1. Ta2MoGa2 in P4/mbm: GGA-PBEsol formation energy -0.2 eV per atom
2. Zr2Ti3Ge4 in P21/c, under 2 GPa pressure: r²SCAN volume 17 Å³ per atom